First-principles data

At the DFT (r2SCAN) level, LaNiAsN (space group P4/nmm) shows a reflectivity (450 nm) of 36 %, a reflectivity (550 nm) of 31 %, a reflectivity (633 nm) of 29 % and a reflectivity (650 nm) of 28 %.

According to DFT (r2SCAN), Au4InSn5 (space group Immm) has a reflectivity (450 nm) of 67 %, a reflectivity (550 nm) of 72 %, a reflectivity (633 nm) of 77 % and a reflectivity (650 nm) of 77 %.